DFT results

bare (101)-oriented anatase TiO2 substrate, ordered monolayer of the carboxylic acid C12H22O2 (R-COOH → RCOO* + H*, R = undec-10-enyl, H* on a surface anion), 3.45 molecules per nm², 2 per cell by rev-vdW-DF2 (remark: not checked against measurements) → grafting energy per molecule from the vapour onto the ungrafted surface (favourable when negative) -2.06 eV, monolayer formation energy per unit area from the uncoated surface and the gas (negative if favourable) -7.1 eV/nm²
bare monoclinic ZrO2(001), ordered monolayer of the sulfonic acid C12H26O3S (R-SO3H → RSO3* + H*, R = dodecyl, H* on a surface anion), 3.73 molecules per nm², 1 per cell by rev-vdW-DF2 (remark: not checked against measurements; the surface may rebuild to a lower form) → grafting energy per molecule from the vapour onto the ungrafted surface (favourable when negative) -3.65 eV, monolayer formation energy per unit area from the uncoated surface and the gas (negative if favourable) -13.6 eV/nm²